First-principles data

Crystal & Space group & Functional & Other spins edge below the valence band top [eV] & Other spins edge above the conduction band bottom [eV] \\
\hline
ZnNiFe4O8 & R3m & r2SCAN+U & 0.60 & 0.47 \\
Tl₂AgCeCl₆ & P2₁/c, #14 & r2SCAN+U & 0.94 & 0.82 \\
TlMgTiCl₆ & Cc, #9 & r2SCAN+U+rVV10 & 0.96 & 0.62 \\
LiBa₄Pu₃O₁₂ & C2/m, #12 & r2SCAN+U & 0.23 & 0.07 \\